DFT results

We ran RPBE//rev-vdW-DF2 on CH3CHOH on Ir(111) with 7.8 preadsorbed Cl atoms per nm² (lateral cell area: 1.03 nm²) (remark: the same calculation in rev-vdW-DF2 missed its lab check on clean surfaces; the search may have missed a lower arrangement of the layer) and found that its formation energy (against CH4(g), H2O(g) and H2(g)) is 3.63 eV and its change in adsorption energy from the clean surface (positive if weaker) is 1.29 eV. When the reaction Rh(MeCp)(chd)* → Rh(MeCp)* + chd* on Rh(111) precovered with 7.6 O per nm² (1.57 nm² cell, chd: 1,3-cyclohexadiene) is calculated with harmonic transition-state theory on rev-vdW-DF2 (remark: this method missed its lab check on clean surfaces' barriers; the layer has a lower arrangement that the search missed; the search may have missed a lower arrangement of the layer; any barrier to entering the layer is left out; DFT didn't follow the whole path; may be too fast, as any rise to the separated fragments isn't counted), the log10 of the reaction probability per collision from the gas (300 °C, if the layer doesn't block it) is -2.3. We ran DD-PBE0 on HSE06 geometries on the V(B)-N(B) complex in h-boron nitride [P63/mmc] (at the measured lattice, charge +1, spin 1, about C2v symmetry, nucleus: N with 1 N at 1.39 Å and 2 B at 1.47 to 1.48 Å, 1.39 Å from the atom with the most spin, mean of 2 alike) and found that its isotropic ¹⁴N hyperfine coupling a is -0.42 MHz, its axial ¹⁴N hyperfine coupling b (A∥ = a + 2b) is 2.66 MHz, its quadrupole coupling eQVzz/h of ¹⁴N is 3.83 MHz and its net spin on the atom (in its Voronoi cell) is 0.093 electrons. When Ir migration by the vacancy mechanism in WSi2 [I4/mmm] (starting from Ir on Si's site and a vacancy of Si, whose lowest pair has Ir moved to W's site) is calculated with PBEsol on r2SCAN geometries (remark: not checked against measurements; an upper bound; sensitive to the numerical settings; activation energies built on it missed their lab check), the migration barrier (within the (001) plane) is 1.08 eV, the upper bound on the migration barrier (in all three dimensions) is 3.35 eV and the top of the highest hop in which the guest moves (above the lowest guest-vacancy pair) is 0.58 eV. We ran r2SCAN on H interstitial in amorphous In-Al-O (In:Al = 2:1) (-1 charge state, H–In bond length 1.74 Å, shortest H···O distance 2.25 Å) (remark: a learned potential made the glass; this method's wavenumbers just missed their lab check) and found that its highest harmonic wavenumber of H is 1689 cm-1 and its Bader charge of H is -0.36 e. When an O atom (neighbours In at 2.10 Å (which has 4 O), In at 2.17 Å (5 O), In at 2.24 Å (6 O), In at 2.41 Å (5 O); 2.57 Å from the defect) at an O vacancy (charge +2; the missing O was bonded to 3 In; nearest metals In at 2.2 Å, In at 2.4 Å, In at 2.6 Å, In at 3.0 Å and In at 3.4 Å) in amorphous In2O3 (a-In2O3) is calculated with r2SCAN (remark: not checked against measurements; a learned potential made the glass; without the cell's charged background, about 0.2 eV higher per unit of positive charge; with the core hole its sign may differ), the initial-state O 1s binding-energy shift (relative to its element's mean in the defect-free film) is 1.34 eV and the initial-state O 1s binding-energy shift (relative to the same atom without the defect) is 0.83 eV. We ran r2SCAN on the V(O)-La(Zr) complex in zirconium orthosilicate [I41/amd] (lowest-energy configuration for each charge state) (remark: not checked against measurements) and found that its transition level above valence band (+1/-1) is 2.82 eV, its pressure coefficient of the transition level's height above the valence band (+1/-1) is -4 meV/GPa and its pressure coefficient of the transition level's depth below the conduction band (+1/-1) is 32 meV/GPa. We ran HSE06 on missing O atom near the interface of a GeO2 film on Ge(001) (0.6 Å into the amorphous GeO2 from interface 1, total charge 0, reaction: among the atoms of Ge-Ge + NH3, a step that breaks N-H and forms Ge-H) (remark: one path at one site in one model; a more direct path may be much lower; an end point may not be fully relaxed; not checked against measurements) and found that its reverse barrier is 0.35 eV. We ran r2SCAN+rVV10 on Sc/W co-doped tetragonal Hf0.5Zr0.5O2 (P42/nmc) with 6.25% Sc and 3.12% W on the cation sites (fully relaxed, single Zr15Hf14Sc2WO64 SQS) (remark: not checked against measurements) and found that its calculated band gap (counting any defect levels) is 3.25 eV. When a Zn atom (bonded to 3 O; to 4 O without the defect; 1.61 Å from the defect) at an O vacancy (charge 0; the missing O was bonded to 1 Ga and 3 Zn; nearest metals Zn at 1.6 Å, Ga at 1.6 Å, Zn at 1.8 Å, Ga at 3.0 Å and Zn at 3.0 Å) in amorphous gallium zinc oxide with an atomic Ga:Zn ratio of 1:1 is calculated with HSE06 on r2SCAN geometries (remark: such values missed their lab check; a learned potential made the glass), the quadrupole coupling C_Q of ⁶⁷Zn is -15.0 MHz. When the band of the bend of CH bonded to two C and W (the 6th highest in wavenumber of 7 such; one mode per cell) at the reacting site after the step aniline → NHPh* + H* (aniline dissociates at a bond to H) on bare (110)-oriented W (A_cell = 1.1 nm²) is calculated with rev-vdW-DF2 (remark: such values missed their lab check in r2SCAN+rVV10; the product may have lower forms), the harmonic wavenumber is 761 cm-1. We ran HSE06 on missing O atom near the interface of amorphous La2O3 with amorphous HfO2 (a-HfO2 side, 5.4 Å from interface 1, site with 3 Hf nearest neighbors) (remark: one site in one model; the glass itself may hold the carrier; this method missed its lab check; includes rebonding) and found that its mass-weighted displacement ΔQ between the charge states (0/-2) is 29.7 amu^½ Å. We ran rev-vdW-DF2 on the band of the C-H stretch of CH3 bonded to N (the 5th highest in wavenumber of 7 such; 2 modes per cell) at the reacting site after the step Ta(NMe2)5 → Ta(NMe2)4* + NMe2* on bare (0001)-oriented Ru (A_cell = 1.0 nm²) (remark: the product may have lower forms) and found that its mean length of the stretching bonds is 1.113 Å. We ran LC-ωPBE-D3(BJ)/SMD//B3LYP-D4 on Sn–O bond cleavage in Sn(OH)3-OSn(OH)3 (a cluster model of SnO2) by OH⁻ in aqueous solution (hydrolytic pathway, 1 M etchant, 6 added explicit waters) (remark: this method missed its lab check; includes the metal's uptake of water; the metal may hold too few waters; forms with a further bridge, which can be much lower, were left out) and found that its Gibbs energy of the product complex relative to the separated reactants (25 °C) is -145.4 kJ/mol. When the third transition state in the aqueous cleavage of the Si-P bond of SiF3-PH2 (a cluster model of phosphorus-doped silicon) by HF2⁻ (3 further explicit waters, etchant at 1 mol/L, associative path; at this point: 2 H transfers) is calculated with ωB97M-V/SMD//B3LYP-D4, the Si-P Wiberg bond order (bond to the leaving group) is 0.64, the intrinsic atomic orbital charge on the central Si is 1.84 e and the intrinsic atomic orbital charge on the leaving P is -0.17 e. We ran HSE06 on r2SCAN geometries on 3C-SiC (space group F-43m) doped with 3.0×10²¹ cm⁻³ Be occupying 6.25% of the Si sites (without spin-orbit coupling, r2SCAN cell size and shape kept as before doping, periodically spaced neutral dopants, local point group -43m) (remark: not checked against measurements; another form is close in energy, and other methods may prefer it; unreliable, as the coarse k-mesh may polarize the carriers falsely; its carriers are neither clearly free nor bound) and found that its magnetic moment per dopant is 1.99 μB, its magnetic moment on Be is 0.11 μB and its magnetic moment on Be's neighbors is 0.70 μB.